Computed values

With r²SCAN, we obtain for KCu2O3 (space group Cmmm) a net magnetic moment of 0.00 μB per atom.
Calculations on ScBiK2Te4 (space group P2/m) with HSE06 yield a net magnetic moment of 0.00 μB per atom.
Calculations on ReClF4 (space group Cm) with r²SCAN+rVV10 yield a net magnetic moment of 0.00 μB per atom.
With r²SCAN+rVV10, we obtain for SnTl4S4 (space group P-421c) a net magnetic moment of 0.00 μB per atom.
Calculations on Tl2NiMn2O6 (space group R-3) with r²SCAN+rVV10 (remark: the magnetic order is undecided) yield a net magnetic moment of 0.36 μB per atom.
Calculations on RbMnGa2O5 (space group Ama2) with r²SCAN+U yield a net magnetic moment of 0.00 μB per atom.
With r²SCAN, we obtain for Pd3Sc3GeAs2 (space group P-62m) a net magnetic moment of 0.00 μB per atom.
Calculations on Tl3Sm5 (space group I4/mcm) with PBE (remark: 4f moments left out) yield a net magnetic moment of 0.00 μB per atom.
With r²SCAN, we obtain for NaMn2AsSe (space group I4mm) a net magnetic moment of 0.00 μB per atom.
With r²SCAN+U, we obtain for VNaF6 (space group Fm-3m) a net magnetic moment of 0.00 μB per atom.
Calculations on Rh5SrSi3 (space group Cmcm) with r²SCAN yield a net magnetic moment of 0.00 μB per atom.
Calculations on BaWO4 (barium tungstate) (space group Cmc21) with r²SCAN yield a net magnetic moment of 0.00 μB per atom.
Calculations on SbP2Se3Cl3 (space group P31m) with r²SCAN+rVV10 yield a net magnetic moment of 0.00 μB per atom.
Calculations on CsMg2Mn2As3 (space group P4mm) with r²SCAN yield a net magnetic moment of 0.00 μB per atom.
With r²SCAN+U, we obtain for MgMnF3 (space group Pm-3m) a net magnetic moment of 0.00 μB per atom.
With r²SCAN, we obtain for CoThP (space group P63/mmc) a net magnetic moment of 0.00 μB per atom.
Calculations on LiSi2N3 (space group Cc) with r²SCAN yield a net magnetic moment of 0.00 μB per atom.
With r²SCAN+U, we obtain for modified pyrochlore CrNiRbF6 (space group Imma) (remark: the magnetic order is undecided) a net magnetic moment of 0.11 μB per atom.
With r²SCAN, we obtain for CoZn3O4 (space group Pmn21) a net magnetic moment of 0.00 μB per atom.
With r²SCAN+rVV10, we obtain for GaBiO3 (space group Cm) a net magnetic moment of 0.00 μB per atom.
With HSE06, we obtain for Ga3PSe3 (space group Cm) a net magnetic moment of 0.00 μB per atom.
With r²SCAN+rVV10, we obtain for PbI2 (lead(II) iodide) (space group Fm-3m) a net magnetic moment of 0.00 μB per atom.
Calculations on Zn3Ir4Te9 (space group R3) with r²SCAN yield a net magnetic moment of 0.00 μB per atom.
With r²SCAN+rVV10, we obtain for SrBa2Cl6 (space group Immm) a net magnetic moment of 0.00 μB per atom.
Calculations on PtMgTeO6 (space group P312) with r²SCAN+rVV10 yield a net magnetic moment of 0.00 μB per atom.
With r²SCAN+rVV10, we obtain for CuAgBaTe2 (space group Pnma) a net magnetic moment of 0.00 μB per atom.
Calculations on K2LaBiTe4 (space group P2/m) with HSE06 yield a net magnetic moment of 0.00 μB per atom.
With r²SCAN+rVV10, we obtain for Mn2PtS3Cl2 (space group P-3m1) a net magnetic moment of 0.00 μB per atom.
Calculations on (H3O)Cl3·H2O (space group Pc) with r²SCAN+D4 yield a net magnetic moment of 0.00 μB per atom.
Calculations on BaTe2O6 (space group Cmcm) with PBE yield a net magnetic moment of 0.00 μB per atom.
Calculations on HoPd4Au2Hg (space group I4/mmm) with vdW-DF3-opt2 (remark: 4f moments left out) yield a net magnetic moment of 0.00 μB per atom.
Calculations on ZnOs2Ti6 (space group I4/mmm) with r²SCAN+rVV10 yield a net magnetic moment of 0.00 μB per atom.